DFT results

crystal  system  functional  remark  result
silicon (100)-(2×1) with a single chlorine on each dimer atom  etch step (*Si)2GeCl2 + Cl2(g) → (*Si)GeCl3 + *SiCl (Cl2 breaking the Ge-Si back bond; once the site has reacted with 1 Cl2; Ge in place of the reacting Si atom), 1.18 nm² cell  r2SCAN+rVV10  includes the strain of a crowded layer  zero-point energy correction to the activation barrier, relative to the adsorbed state 0.00 eV; ZPE correction to E_TS (referenced to separated reactants) 0.01 eV; ΔZPE_ads (before reaction) 0.01 eV; ZPVE correction to ΔE_rxn (product relative to separated reactants) 0.04 eV
α-quartz SiO2(10-10) with 7.6 vicinal silanols per nm²  etch step (*O)3Si(OH) + HCl(g) → (*O)3SiCl + H2O(g) (HCl replacing OH), 1.31 nm² cell  r2SCAN+rVV10  -  ΔZPE‡ (relative to the adsorbed state) 0.08 eV; zero-point vibrational energy (ZPVE) contribution to the transition state energy relative to isolated reactants 0.14 eV; zero-point vibrational energy (ZPVE) correction to the pre-reaction adsorption energy 0.06 eV; ZPE contribution to the overall reaction energy (reactants and products both separated) 0.03 eV